First-principles data

[r2SCAN] tetragonal Rh2AgSe4 (I41/amd, no. 141), neutral Rh self-interstitial (Rh_i), 28 atoms per supercell: largest shift of a host atom = 0.428 Å
[HSE06] trigonal WMoSe2Te2 (P-3m1, no. 164), W-site Nb (NbW), 1 out of 6 (remark: doubtful): net spin moment of the cell = 0.500 μB, largest spin moment on one atom = 0.130 μB
[r2SCAN] tetragonal Sr2CrTaO6 (I4/m, no. 87), neutral O monovacancy (VO) (4-fold site), 30-atom simulation cell, with respect to the elemental phases (remark: not the ground state): defect formation energy = 6.17 eV
[LDA] monoclinic CdMg4ZnO6 (Cm, no. 8), neutral Mg monovacancy (VMg) (site 1 of 4), 36-atom simulation cell, with respect to the elemental phases (remark: doubtful: it includes the strain energy of another functional's geometry): defect formation energy = 9.08 eV
[HSE06] monoclinic SrAlVO5 (C2/c, no. 15), neutral O monovacancy (v_O) (3-fold site), 32 atoms per supercell: calculated widest gap near the Fermi level = 2.923 eV, calculated gap between filled and empty levels = 2.923 eV, net spin moment of the cell = 2 μB, largest spin moment on one atom = 0.768 μB
[PET-OMat-S (machine-learned potential)] Nb6CN2 (P-31m): lowest optical phonon at the zone centre (negative if imaginary) = 122.4 cm⁻¹
[HSE06] tetragonal LaRuIrB2(100) surface (I-4m2, no. 119), 5.9 Å thick film (remark: doubtful: it includes the strain energy of another functional's geometry): surface energy = 2.32 J/m²
[MACE-MPA-0 (machine-learned potential)] tetragonal Ti2Ru3Ga (P4/mmm, no. 123), neutral Ga monovacancy (VGa), 24-atom simulation cell, with respect to the elemental phases: defect formation energy = 2.79 eV
[r2SCAN+D3(BJ)-ATM] Cd3Zn5S5Se3 (Cm), neutral Zn vacancy (site 4 of 5), 32-atom cell (remark: doubtful): net spin moment of the cell = 0.222 μB, largest spin moment on one atom = 0.102 μB
[PBEsol] TiTa5W6 (Immm) (remark: without LO-TO splitting): top optical phonon = 268 cm⁻¹
[HSE03] orthorhombic WTiMo2S8 (Pmm2, no. 25), neutral Mo self-interstitial (Mo_i), 24 atoms per supercell (remark: doubtful: the cells may differ in a second way, such as a distortion that only some of them made, so their differences needn't come from the stated change): density of states within about 0.4 eV of the Fermi level = 0.212 states/eV per atom
[PET-OMat-S (machine-learned potential)] orthorhombic Zr3Sn(001) surface (Cmcm, no. 63), 7.7 Å thick film: surface energy = 1.32 J/m²